PW91 predicts that LaAgW2O8 (C2/m) (remark: doubtful) has a hole conductivity effective mass (directional harmonic mean) of 3.104 mₑ.